{"formula": "K as an interstitial at the interface of SiO2 on Si(001), graded model", "case": "1.69×10¹⁴ per cm²", "xc": "HSE06", "remark": "energies inside the insulator are largely the cost of charging the slab; a lone dopant may differ; an idealized interface; this method failed its lab check", "energy of an interstitial in Si away from the interface, relative to the main interface site [eV]": 5.51, "interstitial site energy at the interface, referenced to the main interface site [eV]": 0.00}
{"formula": "Si(110)/NiSi2(110) heterointerface with Ga atoms occupying Si sites", "case": "1.59·10¹⁴ at./cm²", "xc": "HSE06", "remark": "an idealized interface; the same calculation in r2SCAN failed its lab check", "energy on the substitutional site in the interior of Si relative to the main interface site [eV]": 1.31, "ΔE (substituting for Si in Si atomic layer 3, relative to the main interface site) [eV]": 0.88, "energy change on moving the impurity from the main interface site to the Si site in the first atomic layer of NiSi2 [eV]": 0.00, "energy difference ΔE (Si site in the 2nd NiSi2 atomic plane minus main interfacial site) [eV]": 0.04, "dopant energy on the Si sublattice deep inside NiSi2, relative to the primary interface site [eV]": -0.08}
{"formula": "fluorine interstitial at the interface between Al0.25Ga0.75N and the GaN(0001) substrate", "case": "2.85·10¹⁴ at./cm²", "xc": "r2SCAN", "interstitial site energy in the bulk-like region of GaN, referenced to the main interfacial site [eV]": 0.15, "interstitial site energy at the interface, referenced to the main interface site [eV]": 0.00, "interstitial site energy in the bulk-like region of Al0.25Ga0.75N, referenced to the main interfacial site [eV]": 0.06}
{"formula": "Ga in place of Si at the interface of NiSi(001) on Si(001)", "case": "1.12×10¹⁴ per cm²", "xc": "r2SCAN", "remark": "the contact is strongly strained; an idealized interface; this method failed its lab check", "energy on the substitutional site in the interior of Si relative to the main interface site [eV]": 1.00, "relative energy (Si site in the 7th atomic layer of Si vs. main interface site) [eV]": 0.94, "ΔE (substituting for Si in Si atomic layer 3, relative to the main interface site) [eV]": 0.60, "energy change on moving the impurity from the main interface site to a substitutional site in the first silicon atomic layer [eV]": 0.19, "energy difference ΔE (Si site in the 2nd NiSi atomic plane minus main interfacial site) [eV]": 0.00, "dopant energy on the Si sublattice deep inside NiSi, relative to the primary interface site [eV]": 0.33}
{"formula": "TiN(111)/GaN(10-10) interface with O substituted for N", "case": "3.03·10¹⁴ at./cm²", "xc": "HSE06", "remark": "the contact is strongly strained; a lone dopant may differ; an idealized interface; the same calculation in r2SCAN failed its lab check on Si and Ge", "dopant energy on the N sublattice deep inside GaN, relative to the primary interface site [eV]": 2.81, "energy on the N site in the third GaN atomic layer relative to the main interface site [eV]": 1.26, "energy change on moving the impurity from the main interface site to the N site in the first atomic layer of GaN [eV]": 0.00, "energy change on moving the impurity from the main interface site to the N site in the first atomic layer of TiN [eV]": 0.02, "dopant energy on the N sublattice deep inside TiN, relative to the primary interface site [eV]": 1.71}
{"formula": "F as an interstitial at the interface of Si0.5Ge0.5 on Si(111)", "case": "1.95×10¹⁴ per cm²", "xc": "r2SCAN", "remark": "the alloy is an ordered stand-in", "energy of an interstitial in Si away from the interface, relative to the main interface site [eV]": 0.02, "interstitial site energy at the interface, referenced to the main interface site [eV]": 0.00, "interstitial site energy in the bulk-like region of Si0.5Ge0.5, referenced to the main interfacial site [eV]": 0.01}
{"formula": "B in place of Si at the interface of SiO2 on Si(110), abrupt model", "case": "1.59×10¹⁴ per cm²", "xc": "HSE06", "remark": "a nearly equal site gives another shift; energies inside the insulator are largely the cost of charging the slab; an idealized interface; this method failed its lab check", "energy on the substitutional site in the interior of Si relative to the main interface site [eV]": 0.05, "ΔE (substituting for Si in Si atomic layer 3, relative to the main interface site) [eV]": 0.01, "relative energy (Si site in the 2nd Si atomic layer vs. main interface site) [eV]": 0.00}
{"formula": "As-for-Si substitution at the TiSi2(111)/Si(001) interface, TiSi2 in the C54 phase", "case": "1.12·10¹⁴ at./cm²", "xc": "HSE06", "remark": "an idealized interface; the same calculation in r2SCAN failed its lab check", "energy on the substitutional site in the interior of Si relative to the main interface site [eV]": 0.94, "ΔE (substituting for Si in Si atomic layer 3, relative to the main interface site) [eV]": 0.39, "energy change on moving the impurity from the main interface site to a substitutional site in the first silicon atomic layer [eV]": 0.04, "relative energy of a dopant substituting for Si in the 2nd atomic layer of C54 TiSi2 (main interface site = 0) [eV]": 0.00, "E(X_Si, bulk C54-TiSi2) − E(main interface site) [eV]": 0.32}
{"formula": "S impurity on the Ge site at the Al(001)/Ge(001) interface", "case": "1.55·10¹⁴ at./cm²", "xc": "r2SCAN", "remark": "another sort of site lies lower; an idealized interface; this method failed its lab check", "energy on the substitutional site in the interior of Al relative to the main interface site [eV]": 0.68}
{"formula": "O substituting for As at the NiAl(001)/GaAs(001) interface", "case": "1.56·10¹⁴ at./cm²", "xc": "HSE06", "remark": "an idealized interface; the same calculation in r2SCAN failed its lab check on Si and Ge", "dopant energy on the As sublattice deep inside GaAs, relative to the primary interface site [eV]": 2.05, "energy on the As site in the third GaAs atomic layer relative to the main interface site [eV]": 0.75, "energy change on moving the impurity from the main interface site to the As site in the first atomic layer of GaAs [eV]": 0.00}
{"formula": "lead occupying germanium or silicon sites at the interface of silicon grown on (001)-oriented Si0.75Ge0.25", "case": "1.66·10¹⁴ at./cm²", "xc": "HSE06", "remark": "the alloy is an ordered stand-in", "dopant energy on the Si sublattice deep inside Si0.75Ge0.25, relative to the primary interface site [eV]": 0.02, "energy change on moving the impurity from the main interface site to the Si site in the first atomic layer of Si0.75Ge0.25 [eV]": 0.01, "relative energy (Si site in the 2nd Si atomic layer vs. main interface site) [eV]": 0.00, "energy on the substitutional site in the interior of Si relative to the main interface site [eV]": 0.03}
{"formula": "As substituting for Si at the WSi2(110)/Si(001) interface", "case": "1.12·10¹⁴ at./cm²", "xc": "r2SCAN", "remark": "a nearly equal site gives another shift; an idealized interface; this method failed its lab check", "energy on the substitutional site in the interior of Si relative to the main interface site [eV]": 0.76, "relative energy (Si site in the 7th atomic layer of Si vs. main interface site) [eV]": 0.61, "ΔE (substituting for Si in Si atomic layer 3, relative to the main interface site) [eV]": 0.06, "relative energy (Si site in the 2nd Si atomic layer vs. main interface site) [eV]": 0.00, "energy change on moving the impurity from the main interface site to a substitutional site in the first silicon atomic layer [eV]": 0.00, "dopant energy on the Si sublattice deep inside WSi2, relative to the primary interface site [eV]": 1.45}
{"formula": "Sb in place of Ge at the interface of PtGe2(100) on Ge(001)", "case": "1.55×10¹⁴ per cm²", "xc": "r2SCAN", "remark": "the contact is strongly strained; a lone dopant may differ; an idealized interface; this method failed its lab check", "energy on the substitutional site in the interior of Ge relative to the main interface site [eV]": 1.34, "relative energy (Ge site in the 7th atomic layer of Ge vs. main interface site) [eV]": 1.05, "ΔE (substituting for Ge in Ge atomic layer 3, relative to the main interface site) [eV]": 0.55, "energy change on moving the impurity from the main interface site to a substitutional site in the first germanium atomic layer [eV]": 0.00, "energy change on moving the impurity from the main interface site to the Ge site in the first atomic layer of PtGe2 [eV]": 0.18, "dopant energy on the Ge sublattice deep inside PtGe2, relative to the primary interface site [eV]": 0.76}
{"formula": "TiSi(111)/Si(001) interface with Y substituted for Ti", "case": "1.12·10¹⁴ at./cm²", "xc": "HSE06", "remark": "an idealized interface; the same calculation in r2SCAN failed its lab check", "energy difference ΔE (Ti site in the 2nd TiSi atomic plane minus main interfacial site) [eV]": 0.00, "dopant energy on the Ti sublattice deep inside TiSi, relative to the primary interface site [eV]": 1.55}
{"formula": "Be in place of Ga at the interface of InAs on GaSb(001)", "case": "1.33×10¹⁴ per cm²", "xc": "HSE06", "dopant energy on the Ga sublattice deep inside GaSb, relative to the primary interface site [eV]": 0.04, "impurity energy on the Ga sublattice in the fourth atomic plane of GaSb, referenced to the principal interfacial site [eV]": 0.02, "energy difference ΔE (Ga site in the 2nd GaSb atomic plane minus main interfacial site) [eV]": 0.00}
{"formula": "Se substituting for Ge at the interface between GaAs and the Ge(110) substrate", "case": "1.46·10¹⁴ at./cm²", "xc": "r2SCAN", "energy on the substitutional site in the interior of Ge relative to the main interface site [eV]": 0.30, "impurity energy with respect to the principal interfacial site for Ge-site substitution in the fourth atomic plane of germanium [eV]": 0.29, "relative energy (Ge site in the 2nd Ge atomic layer vs. main interface site) [eV]": 0.28, "energy change on moving the impurity from the main interface site to a substitutional site in the first germanium atomic layer [eV]": 0.00}